HSE06 hybrid DFT run on beta-Ga2O3 (C2/m), Tc on Ga's site, charge +3, spin 1/2, on the Ga site with 4 O at a mean 1.84 Å, about Cs symmetry finished: net spin on all the Ga atoms = 0.03 electrons, net spin on all the O atoms = 0.28 electrons, net spin on all the Tc atoms = 0.69 electrons
r2SCAN on HSE06 geometries run on GaN, In substitutional on Ga complexed with a Zn substitutional on Ga, charge state 0, total spin 1/2, point group approx. Cs finished: net spin on all the Ga atoms = -0.03 electrons, net spin on all the In atoms = 0.00 electrons, net spin on all the N atoms = 0.99 electrons, net spin on all the Zn atoms = 0.04 electrons